Simulation summary

Crystal & Space group & System & Functional & Remark & Result \\
\hline
Ru$_2$Si & Pnma, #62 & (0 1 0) surface plane & DFT-r2SCAN & - & WF 4.81 eV \\
CuKO & I4/mmm, #139 & - & an optimally tuned hybrid (PBE-based, with a spin-orbit correction) & - & computed E$_g$,dir − E$_g$,fund (OT hybrid functional) 0.00 eV \\
RhMn$_2$ & Cmcm, #63 & - & r²SCAN+rVV10 & - & bulk modulus B 141 GPa \\
rhombohedral C60 polymer (carbon) & - & Ga substitutional & r²SCAN+rVV10, against HSE06's band edges & - & deepest defect level measured from the nearest band edge 0.11 eV \\
FeCu$_2$GeSe$_4$ & I-42m, #121 & (1 0 2) surface plane, slab: large & RPBE & - & energy of hydrogen adsorption with the revised Perdew–Burke–Ernzerhof (RPBE) functional 0.378 eV \\
Sc7Au2Te2 & Imm2 & - & r²SCAN+rVV10 & - & shear modulus μ 41 GPa; Young's modulus E 105 GPa \\
WLa$_6$O$_{12}$ & R-3, #148 & - & DD-r²SCANH with spin-orbit coupling & - & DD-r2SCANH minimum direct gap minus fundamental gap 0.03 eV \\
niobium trisulfide-I & P-1, #2 & - & r²SCAN+D4 & - & shear modulus μ 26 GPa; Young's modulus E 65 GPa \\
Zn$_3$TeSe$_2$ & Imm2, #44 & - & DFT-HSE06 & - & computed minimum direct band gap 2.12 eV; computed energy gap including spin-orbit interaction 1.97 eV \\
ScMg$_2$SbO$_6$ & R3, #146 & (10-14) surface plane & DFT-r2SCAN & may be polar & specific surface energy 1.80 J m⁻² \\
Al$_5$Cu$_{24}$ & I-43m, #217 & (1 0 0) surface plane & the study of adsorption in BEEF-vdW (on RPBE's structures) & - & BEEF-vdW ensemble spread of the S* binding energy 0.12 eV \\
anti-PbCl2-type rubidium telluride & - & - & DFT-r2SCAN & - & cell volume per atom 46.7 Å³/atom \\